{"compound": "6-cation-layer rutile (P42/mnm) TiO₂(110) slab in vacuum", "system": "2×1 cell, bare, 1 Ta on Ti sites and 1 N on O sites per 38 Å² cell, dopants in the outermost cation layer", "method": "r2SCAN+rVV10", "remark": "not checked against measurements", "mean Ta ECoN": 5.8, "⟨d_bond⟩ of Ta [angstrom]": 1.971, "avg. Ta partial charge (Bader) [e]": 2.94, "average number of cation neighbors of N": 3, "⟨d_bond⟩ of N [angstrom]": 1.910, "avg. N partial charge (Bader) [e]": -1.34}